| crystal | system | theory | remark | result |
|---|---|---|---|---|
| gaseous SbFBr | name: bromofluoroantimony | ωB97M-V//ωB97X-D3(BJ) | not checked against measurements; a ground state's spin is unsure | EA_adiab 1.72 eV; vertical electron detachment energy of the anion 1.83 eV |
| gaseous C4F6 (SMILES FC1(F)[C]C(F)(F)C1(F)F) | - | ωB97M-V//ωB97X-D3(BJ) | not checked against measurements | EA_adiab 3.14 eV |